Ti(i) in hexagonal GaN (charge q = +2, electron spin 1, symmetry ≈ C_3v) was studied in r2SCAN on HSE06 geometries, where its total net spin on gallium atoms equals 0.20 electrons, its total net spin on nitrogen atoms equals 0.40 electrons and its total net spin on titanium atoms equals 1.40 electrons.
Li on Zn's site next to N on O's site in InGaZnO4 (space group P2/m) (Ga and Zn ordered in rows, charge +1, spin 1/2, on the O site with 2 Ga and 2 Zn at a mean 2.03 Å, about C1 symmetry) was studied in DD-PBE0 on HSE06 geometries (remark: this charge is never the stable one), where its total net spin on gallium atoms equals 0.01 electrons, its total net spin on indium atoms equals 0.00 electrons, its total net spin on lithium atoms equals 0.00 electrons, its total net spin on nitrogen atoms equals 0.52 electrons, its total net spin on oxygen atoms equals 0.43 electrons and its total net spin on zinc atoms equals 0.04 electrons.
N(O) in beta-Ga2O3 (space group C2/m) (0 charge state, spin-1/2, at the O site with 3 Ga neighbors at an average distance of 1.87 Å, near-Cs symmetry) was studied in HSE, where its total net spin on gallium atoms equals -0.01 electrons, its total net spin on nitrogen atoms equals 0.89 electrons and its total net spin on oxygen atoms equals 0.12 electrons.
Within HSE, Ga on Zn's site next to a vacancy of Zn in wurtzite ZnO (space group P63mc) (charge 0, spin 1/2, about C1 symmetry) is found to have a total net spin on gallium atoms of 0.00 electrons, a total net spin on oxygen atoms of 0.98 electrons and a total net spin on zinc atoms of 0.02 electrons.
Within HSE, Ga(Si) in alpha-quartz SiO2 (space group P3221) (spin-1 center in the +1 charge state, symmetry close to C1) (remark: HSE06, which gave the structure, may spread the hole too far) is found to have a total net spin on gallium atoms of -0.01 electrons, a total net spin on oxygen atoms of 2.05 electrons and a total net spin on silicon atoms of -0.04 electrons.
Ga on Hf's site in HfZrO4 (space group Pc) (polar orthorhombic phase, Hf and Zr in alternate (001) planes, charge 0, spin 1/2, about C1 symmetry) was studied in PBEsol on HSE06 geometries (remark: a lower, rearranged state exists), where its total net spin on gallium atoms equals -0.01 electrons, its total net spin on hafnium atoms equals -0.01 electrons, its total net spin on oxygen atoms equals 1.03 electrons and its total net spin on zirconium atoms equals -0.01 electrons.